compound, symmetry, theory, remark, shear modulus (Hill average) [GPa], Young's modulus (Hill average) [GPa], highest zone-centre vibration of the computed cell [cm⁻¹], Poisson's ratio (Hill average), longitudinal speed of sound in a polycrystal [km/s], transverse speed of sound in a polycrystal [km/s]
Mg3Pd6Ag2Au, #12, EAM (force field), doubtful: it relaxed to a cell whose proportions differ from the given one's by over 8%, 29.95, 82.60, 336.2, 0.379, 4.055, 1.790